Computed values

r²SCAN run on SrCu2As2 [P4/nmm, #129], (100) surface, thickness t = 8.5 Å finished: mean distance to the closest neighbouring atom = 2.574 angstrom, slab thickness between the outermost nuclei = 6.986 angstrom, separation of the closest pair of atoms = 2.378 angstrom
HSE06+D3 run on silicon phosphide [R-3m, #166], 2D sheet, 2-layer finished: mean distance to the closest neighbouring atom = 2.255 angstrom, distance between the outermost atomic planes = 11.98 angstrom, mean interlayer distance = 7.671 angstrom
r²SCAN run on Fe2Ge [I4/mmm], (110) surface, 10.8 Å film finished: mean distance to the closest neighbouring atom = 2.491 angstrom, slab thickness between the outermost nuclei = 9.255 angstrom, separation of the closest pair of atoms = 2.446 angstrom
r²SCAN run on ScZr2Co [Pnma, #62], (100) surface, thickness t = 12.3 Å finished: mean distance to the closest neighbouring atom = 2.490 angstrom, slab thickness between the outermost nuclei = 11.21 angstrom, separation of the closest pair of atoms = 2.368 angstrom
GGA-PBEsol run on SrCuO2, (100) thin film, thickness ~9 Å, Co replacing the outermost Cu atoms finished: mean distance to the closest neighbouring atom = 2.001 angstrom, distance between the outermost atomic planes = 7.481 angstrom, distance from a substituent to the closest unsubstituted atom of the slab = 1.811 angstrom
HSE run on Ba2SbSnP [P2_1/m, #11], (100) surface, thickness t = 14.7 Å finished: mean distance to the closest neighbouring atom = 2.871 angstrom, slab thickness between the outermost nuclei = 12.04 angstrom, separation of the closest pair of atoms = 2.564 angstrom
r²SCAN run on YRhAu2 [I-4m2, #119], (100) surface, thickness t = 12.5 Å finished: mean distance to the closest neighbouring atom = 2.833 angstrom, slab thickness between the outermost nuclei = 10.69 angstrom, separation of the closest pair of atoms = 2.747 angstrom
GGA-PBEsol run on ErV2Ga4 [I4/mmm, #139], (101) surface, thickness t = 4.0 Å finished: mean distance to the closest neighbouring atom = 2.460 angstrom, slab thickness between the outermost nuclei = 2.595 angstrom, separation of the closest pair of atoms = 1.854 angstrom
r²SCAN run on ordered Ta0.5Nb0.5Co [P2_1/m, #11], (010) surface, thickness t = 3.9 Å finished: mean distance to the closest neighbouring atom = 2.324 angstrom, slab thickness between the outermost nuclei = 1.853 angstrom, separation of the closest pair of atoms = 2.321 angstrom
r²SCAN run on La2AuGe [P4/mmm, #123], (110) surface, thickness t = 5.1 Å finished: mean distance to the closest neighbouring atom = 3.042 angstrom, slab thickness between the outermost nuclei = 2.851 angstrom, separation of the closest pair of atoms = 3.002 angstrom
HSE run on Na2CdTiO4 [I-4, #82], (100) surface, thickness t = 10.2 Å finished: mean distance to the closest neighbouring atom = 1.952 angstrom, slab thickness between the outermost nuclei = 9.406 angstrom, separation of the closest pair of atoms = 1.726 angstrom
r2SCAN+D3(BJ) run on FeRhSe2 [P-4m2], sheet, 3 layers finished: mean distance to the closest neighbouring atom = 2.358 angstrom, distance between the outermost atomic planes = 13.48 angstrom, mean interlayer distance = 5.338 angstrom
r²SCAN run on Hf2InC [R3m], (11-20) surface, 8.2 Å film finished: mean distance to the closest neighbouring atom = 2.393 angstrom, slab thickness between the outermost nuclei = 6.507 angstrom, separation of the closest pair of atoms = 2.113 angstrom
r²SCAN run on Ga6PAs5 [Cm], (010) surface, 17.9 Å film finished: mean distance to the closest neighbouring atom = 2.407 angstrom, slab thickness between the outermost nuclei = 16.41 angstrom, separation of the closest pair of atoms = 2.341 angstrom
r²SCAN run on Y2CrMoCSi2 [Cm, #8], (010) surface, thickness t = 5.6 Å (remark: doubtful) finished: mean distance to the closest neighbouring atom = 2.240 angstrom, slab thickness between the outermost nuclei = 4.032 angstrom, separation of the closest pair of atoms = 1.845 angstrom
r²SCAN run on Nb2Mo [I4/mmm, #139], (001) surface, thickness t = 9.7 Å finished: mean distance to the closest neighbouring atom = 2.732 angstrom, slab thickness between the outermost nuclei = 7.937 angstrom, separation of the closest pair of atoms = 2.713 angstrom